Calculated properties

Task: estimate the DFT (PBE) result for CoNi3Sn4 (R3).
Answer: ΔH_f 0.00 eV atom⁻¹

Task: estimate the r2SCAN meta-GGA result for W2TiVO8 (Immm) (+2.4% biaxial strain in the (001) plane) (remark: not the ground state).
Answer: net magnetization 0.25 μB/atom

Q: What does DFT (PBE) give for TiW2Ta2 (Cm) (-1.2% uniaxial deformation along [001])?
A: The electronic DOS in a window of about ±0.2 eV centered on the Fermi energy is 1.100 states/eV per atom, the elastic strain energy is 1.708 meV per atom and the uniaxial tensile stress (negative in compression) is -2.585 GPa.

Task: estimate the DFT (PBE) result for Rb4CuPBr3 (P-6m2).
Answer: mass density 2.955 g/cm3, average nearest-neighbor distance ⟨d_NN⟩ 3.137 Å, lattice parameter a 10.16 Å, cell length c 4.253 Å and P-site bond length averaged over the 2 nearest neighbours 2.126 Å